With r2SCAN+rVV10 shifted to the HSE06 gap, we obtain for monoclinic VO$_{3}$ [C2/m, monoclinic] a n$_{∞}$ of 2.03, an ion-clamped dielectric constant of 4.13, an index of refraction at 589 nm of 2.12, a static electronic birefringence of 0.103, a birefringence at a wavelength of 589 nm of 0.089 and an absorption threshold for vertical transitions at α = 1 μm⁻¹ of 3.72 eV.
With r2SCAN, we obtain for tetragonal ZrSc$_{2}$YO [P4/mmm, tetragonal] an incompressibility of 78 GPa.
Calculations on V3W [P4/mmm] with r2SCAN yield a real part ε$_{1}$ of the complex permittivity for 633 nm light of 0.93 and an absorptive part ε$_{2}$ of the complex permittivity for 633 nm light of 23.
Calculations on TiAuGaAl [Pmmm] with r2SCAN yield a nearest-neighbour Au–Al distance of 2.76 Å and a nearest-neighbour Ti–Ga distance of 2.76 Å.
With r2SCAN+rVV10, we obtain for TlAgGeSe3 [P21/m] a nearest-neighbour Ge–Se distance of 2.33 Å, a nearest-neighbour Ag–Se distance of 2.61 Å and a nearest-neighbour Tl–Se distance of 3.13 Å.
Calculations on hexagonal Sn$_{2}$Sc$_{6}$Ge [P$\bar{6}$2m, hexagonal] with r2SCAN yield a lightness in the CIE L*a*b* color space of 74, a CIELAB a* of 0.00, a yellowness (b*) of 1 and a C*$_{ab}$ of 1.
Calculations on Ag2Au [Immm] with r2SCAN yield a product of resistivity and electron mean free path along the least favourable axis of 10.6 ×10⁻¹⁶ Ω m².
With r2SCAN+rVV10 shifted to the HSE06 gap, we obtain for rhombohedral PuLa$_{3}$Tl$_{4}$S$_{8}$ [R$\bar{3}$m, rhombohedral] a n$_{∞}$ of 2.38, an ion-clamped dielectric constant of 5.67, an index of refraction at 589 nm of 2.48, a static electronic birefringence of 0.022, a birefringence at a wavelength of 589 nm of 0.031 and an absorption threshold for vertical transitions at α = 1 μm⁻¹ of 2.97 eV.